Simulation summary

Compound & Space group & Functional & Result \\
\hline
C15H6BrNO3 & No. 2 & r²SCAN+rVV10 & electron mass (at 2° from a) 1.4 m_e; electron mass (at 13° from b) 4.1 m_e \\
In(SeO4)F & No. 12 & DFT (r2SCAN) & electron mass (along b) 0.42 m_e; electron mass (at 11° from [101]) 0.50 m_e; electron mass (at 10° from [10−1]) 0.54 m_e \\
LaAgTe2 & No. 14 & r²SCAN+rVV10 & electron mass (at 2° from a) 0.78 m_e; electron mass (along b) 1.1 m_e; electron mass (at 2° from the normal to the ab plane) 2.5 m_e \\
CsNaZnH4 & No. 11 & DFT (r2SCAN) & electron mass (at 17° from the normal to the bc plane) 0.39 m_e; electron mass (along b) 1.3 m_e; electron mass (at 17° from c) 1.4 m_e \\
Rb3BiCl6 & No. 14 & r²SCAN+rVV10 & electron mass (along b) 1.4 m_e; electron mass (at 3° from a) 2.8 m_e; electron mass (at 3° from the normal to the ab plane) 5.9 m_e \\
LiLaHf2N4 & Cmcm & DFT (r2SCAN) & electron mass (along a) 0.24 m_e; electron mass (along b) 0.58 m_e; electron mass (along c) 0.62 m_e \\
C34H42Si4 & P-1 & r²SCAN+rVV10 & electron mass (at 2° from a) 0.85 m_e; electron mass (at 14° from the normal to the ac plane) 8.8 m_e; electron mass (at 3° from the normal to the ab plane) 39 m_e \\
C9H18N4O6 & No. 1 & r²SCAN+rVV10 & electron mass (at 4° from b) 3.6 m_e; electron mass (at 10° from the normal to the ab plane) 28 m_e \\
C6H6N2O & No. 14 & r²SCAN+rVV10 & electron mass (at 16° from a) 4.5 m_e; electron mass (along b) 12 m_e; electron mass (at 16° from the normal to the ab plane) 20 m_e \\
Li3Ce2TiSe6 & No. 12 & DFT (r2SCAN) & electron mass (along b) 2.0 m_e; electron mass (at 4° from a) 5.8 m_e; electron mass (at 4° from the normal to the ab plane) 18 m_e \\
Cr2S3 & No. 166 & r²SCAN+rVV10 & electron mass (in the ab plane) 2.5 m_e \\
Sr5Si2N6 & No. 15 & DFT (r2SCAN) & electron mass (along b) 0.38 m_e; electron mass (at 2° from [10−1]) 0.49 m_e; electron mass (at 18° from [101]) 0.50 m_e \\